DFT-PBEsol run on rock salt ScN, (001) surface, 13.4 Å slab finished: surface energy = 1.3 J/m^2
DFT-PBE run on B2 AlNi finished: lattice parameter a = 2.893 Å, ρ = 5.876 g/cm³, average nearest-neighbor distance = 2.505 Å, minimum distance between any two atoms = 2.505 Å; vs experimental value: a = 2.89 Å (β, cP2), density = 5.86 g/cm³